First-principles data

Q: What does r2SCAN give for BaSc2RuGe [P4/nmm]?
A: The surface energy of the most stable facet and termination is 0.26 J/m2 and the work function ϕ of the energetically favoured termination of the easiest-to-form crystal face is 1.86 eV.

Q: What does PBEsol give for BaNi2B2 [Cmcm]?
A: The surface energy of the most stable facet and termination is 0.39 J/m2 and the work function ϕ of the energetically favoured termination of the easiest-to-form crystal face is 2.77 eV.

Q: What does r2SCAN give for CsSc2Zr14Ga4Si10Sb2 [Cmmm]?
A: The surface energy of the most stable facet and termination is 0.26 J/m2 and the work function ϕ of the energetically favoured termination of the easiest-to-form crystal face is 1.83 eV.

Q: What does r2SCAN give for SrRh2Ge2 [I4/mmm]?
A: The surface energy of the most stable facet and termination is 0.73 J/m2 and the work function ϕ of the energetically favoured termination of the easiest-to-form crystal face is 2.56 eV.

Task: estimate the r2SCAN result for Ni3Cu6Ag2Au2Al6 [I4/mmm].
Answer: surface energy of the most stable facet and termination 1.02 J/m2

Q: What does r2SCAN give for Cu3Au-type NiPt3?
A: The surface energy of the most stable facet and termination is 1.45 J/m2, the work function ϕ of the energetically favoured termination of the easiest-to-form crystal face is 5.62 eV and the platinum share of the lowest-energy facet viewed down the surface normal is 100 %.

Q: What does r2SCAN+rVV10 give for BaHf9N12 [C2/m]?
A: The surface energy of the most stable facet and termination is 0.49 J/m2 and the work function ϕ of the energetically favoured termination of the easiest-to-form crystal face is 2.66 eV.

Task: estimate the r2SCAN result for CaMgB4 [Cmmm].
Answer: surface energy of the most stable facet and termination 0.89 J/m2 and work function ϕ of the energetically favoured termination of the easiest-to-form crystal face 3.02 eV

Q: What does r2SCAN give for Y4GaN3 [P63/mmc]?
A: The surface energy of the most stable facet and termination is 1.74 J/m2 and the work function ϕ of the energetically favoured termination of the easiest-to-form crystal face is 4.28 eV.

Task: estimate the r2SCAN result for La4AlN3 [P4mm].
Answer: surface energy of the most stable facet and termination 0.70 J/m2 and work function ϕ of the energetically favoured termination of the easiest-to-form crystal face 2.02 eV

Q: What does r2SCAN give for Zr3Ir [I-42m] (element: Ir)?
A: The surface energy of the most stable facet and termination is 1.69 J/m2.

Q: What does r2SCAN give for CsNaZr6Co2P4S4 [R-3m]?
A: The surface energy of the most stable facet and termination is 0.28 J/m2 and the work function ϕ of the energetically favoured termination of the easiest-to-form crystal face is 2.18 eV.

Task: estimate the r2SCAN result for Hf7Rh2B11 [Cmcm] (element: Rh).
Answer: surface energy of the most stable facet and termination 1.65 J/m2, work function ϕ of the energetically favoured termination of the easiest-to-form crystal face 4.06 eV and rhodium share of the lowest-energy facet viewed down the surface normal 73 %

Task: estimate the PBEsol result for BaSr2La3Te6 [P-4m2].
Answer: surface energy of the most stable facet and termination 0.33 J/m2 and work function ϕ of the energetically favoured termination of the easiest-to-form crystal face 2.39 eV

Q: What does r2SCAN give for EuMg2Au4 [I4/mmm]?
A: The surface energy of the most stable facet and termination is 0.84 J/m2 and the work function ϕ of the energetically favoured termination of the easiest-to-form crystal face is 3.30 eV.

Q: What does r2SCAN give for U2Tc3Si5 [P4/mnc]?
A: The surface energy of the most stable facet and termination is 1.50 J/m2 and the silicon share of the lowest-energy facet viewed down the surface normal is 57 %.

Q: What does r2SCAN give for SrY11Zn2S10 [P21/m]?
A: The surface energy of the most stable facet and termination is 0.71 J/m2 and the work function ϕ of the energetically favoured termination of the easiest-to-form crystal face is 2.68 eV.

Q: What does r2SCAN give for BaCuAu [P6_3/mmc]?
A: The surface energy of the most stable facet and termination is 0.43 J/m2 and the work function ϕ of the energetically favoured termination of the easiest-to-form crystal face is 2.22 eV.

Task: estimate the r2SCAN result for Ba2Zr9C6Bi4 [R-3].
Answer: surface energy of the most stable facet and termination 0.18 J/m2 and work function ϕ of the energetically favoured termination of the easiest-to-form crystal face 1.36 eV

Task: estimate the r2SCAN result for BaLaY4O8 [Pmn2_1].
Answer: surface energy of the most stable facet and termination 0.58 J/m2 and work function ϕ of the energetically favoured termination of the easiest-to-form crystal face 1.86 eV

Task: estimate the r2SCAN result for Ba2TiNbO6 [Fm-3m].
Answer: surface energy of the most stable facet and termination 0.91 J/m2 and work function ϕ of the energetically favoured termination of the easiest-to-form crystal face 1.93 eV

Q: What does r2SCAN give for Ba2Ca13Pt6In3 [C2/m]?
A: The surface energy of the most stable facet and termination is 0.41 J/m2 and the work function ϕ of the energetically favoured termination of the easiest-to-form crystal face is 1.98 eV.

Q: What does r2SCAN give for BaSc2Zr2Sb2S [I4/mmm]?
A: The surface energy of the most stable facet and termination is 0.31 J/m2.

Task: estimate the r2SCAN result for CsHf3Ta2B12 [Pbcm].
Answer: surface energy of the most stable facet and termination 0.10 J/m2